r2SCAN with HSE06 band edges predicts that the AlGaAs2(110)/TiB2 interface (remark: this method failed a lab check: a barrier's change between two contacts on one III–V crystal; this method failed a lab check: a barrier's change between two nitrides or other such compounds on Si or Ge) has an electron barrier of 0.691 eV and a hole barrier of 1.05 eV. r2SCAN+rVV10 with HSE06 band edges predicts that WSe2 on BiOBr (remark: this method failed a lab check: barrier for holes) has a hole barrier from the lower sheet into the upper of -2.70 eV. r2SCAN+rVV10 predicts that P63/mmc Hf(0001) on R3m MoS2(0001) (remark: this method failed a lab check: work of separation) has a work of separation of 2.83 J/m². r2SCAN+rVV10 gives a film of La2O2S(0001) on LaOS(111), fit 2 a work of separation of 0.861 J/m², a shortest distance across of 2.30 Å and an interface dipole of 0.903 eV. HSE06 + SOC predicts that GaN/Al0.5625Ga0.4375N on ZnO(0001) (remark: this method failed a lab check: barrier for holes) has a hole barrier from the first layer into the second of 0.274 eV. r2SCAN+rVV10 predicts that a film of Pt2Si(101) on LaMg2(111) has a work of separation of 3.10 J/m², a shortest distance across of 2.57 Å and a contact potential of 1.93 eV. r2SCAN+rVV10 gives a film of VTc(110) on In2O3(110) (remark: this method failed a lab check: work of separation) a work of separation of 3.02 J/m². r2SCAN+rVV10 gives a film of V2C(110) on cubic C(110) a shortest distance across of 2.01 Å. r2SCAN+rVV10 gives TiN(001) deposited on TiC(110) a spacing of 2.14 Å. r2SCAN+rVV10 with HSE06 band edges gives SiO2(110) (I-42d) on top of ZnO(10-10) a valence offset (film less substrate) of -2.22 eV and a conduction offset (film less substrate) of 3.09 eV. r2SCAN+rVV10 with HSE06 band edges predicts that I41/a ZrGeO4(103) on Fddd RuGa2(111) has a valence offset (film less substrate) of -3.67 eV and a conduction offset (film less substrate) of 1.56 eV. r2SCAN+rVV10 with HSE06 band edges predicts that Fd-3m Gd2Ti2O7(110) on Ama2 Sr2GeSe4(100), fit 2 (remark: 4f levels left out) has a valence offset (film less substrate) of -2.05 eV and a conduction offset (film less substrate) of -0.187 eV. r2SCAN+rVV10 predicts that monolayer SnS in contact with Co(0001) (remark: the sheet didn't stay whole) has a unrelaxed work of separation of 2.61 J/m², a spacing of 2.25 Å, a work function of the contact of 5.06 eV and a change of vacuum level on adding the sheet of -0.813 eV. r2SCAN+rVV10 with HSE06 band edges predicts that In6WO12(0001) on top of MoSe2(0001) has a valence offset (film less substrate) of -2.09 eV and a conduction offset (film less substrate) of 0.234 eV. r2SCAN+rVV10 with HSE06 band edges gives ZnGeN2(010) on top of Cu2ZnSnS4(001), fit 3 a valence offset (film less substrate) of -0.998 eV and a conduction offset (film less substrate) of 0.937 eV. r2SCAN+rVV10 with HSE06 band edges predicts that Fm-3m Ag(100) on Pnma CaZrO3(010) (remark: this method failed a lab check: a barrier's change between two metals on one substrate) has an electron barrier of 2.11 eV and a hole barrier of 3.52 eV. r2SCAN+rVV10 predicts that a film of In(101) on Al4C3(0001) has a shortest distance across of 2.76 Å and an interface dipole of 0.977 eV. r2SCAN+rVV10 gives a film of SrTiO3(100) on CuScS2(11-20) a work of separation of 1.15 J/m², a shortest distance across of 2.03 Å and an interface dipole of -0.822 eV. r2SCAN+rVV10 gives Cu(111) deposited on YVO4(110) a spacing of 1.99 Å. r2SCAN+rVV10 with HSE06 band edges gives Ag(111) on Li2O(111) (antifluorite structure) an electron barrier of 4.94 eV. r2SCAN+rVV10 gives a film of Hf(10-10) on MgPd(110) a work of separation of 3.01 J/m², a shortest distance across of 2.58 Å and a contact potential of -0.218 eV. r2SCAN+rVV10 gives Fm-3m Cu(100) on P4mm PbTiO3(100) (remark: this method failed a lab check: work of separation) a work of separation of 1.35 J/m². r2SCAN+rVV10 with HSE06 band edges predicts that Fm-3m SrSe(100) on Imma Zn2SnO4(001) [spinel (100)] has a valence offset (film less substrate) of 1.66 eV and a conduction offset (film less substrate) of 1.78 eV. r2SCAN+rVV10 with HSE06 band edges predicts that WS2(0001) contacted by NiSi2(111) (remark: this method failed a lab check: a barrier's change between two metals on one substrate) has an electron barrier of 0.524 eV and a hole barrier of 0.980 eV. r2SCAN+rVV10 predicts that a film of LaSb(100) on Ag2F(10-10) has a work of separation of 1.64 J/m², a shortest distance across of 2.26 Å and a contact potential of -1.11 eV. r2SCAN+rVV10 gives monolayer WSSe (Se side down) on Ni(100) a unrelaxed work of separation of 1.23 J/m², a spacing of 2.22 Å, a work function of the contact of 5.05 eV and a change of vacuum level on adding the sheet of -0.104 eV. r2SCAN+rVV10 predicts that R-3m RbLaO2(10-14) on I-42d CuBSe2(101) has a work of separation of 0.737 J/m², a shortest distance across of 1.87 Å and an interface dipole of -2.04 eV. r2SCAN+rVV10 gives a film of Tm(0001) on ZnF2(100) a shortest distance across of 2.14 Å and an interface dipole of -1.43 eV. r2SCAN+rVV10 predicts that a film of Mg(10-10) on Ge2ON2(010) (remark: this method failed a lab check: work of separation) has a work of separation of 2.97 J/m². r2SCAN+rVV10 predicts that a film of CuTe(001) on Ge2ON2(110) has a shortest distance across of 2.85 Å and an interface dipole of -1.18 eV. r2SCAN+rVV10 gives a film of BaHI(001) on Ta2O5(110) a work of separation of 0.317 J/m², a shortest distance across of 2.99 Å and an interface dipole of -0.744 eV. r²SCAN predicts that the (001) monoclinic FeSbTe surface [No. 14] (spin polarisation off) has a surface energy of 0.92 J/m².